Simulation summary

| compound | system | functional | remark | passivation reaction energy (negative if exothermic) exchanging atoms with grey As and Si (Fermi level at mid-gap of 4H-SiC) [eV] |
|---|---|---|---|---|
| As on the Si site of a Si dangling bond with back bonds to two C and one N, near the interface of nitrided SiO2 on (11-20) 4H-SiC | 0.7 Å deep in the 4H-SiC, measured from interface 2 | HISS | one site in one model; not checked against measurements | 0.34 |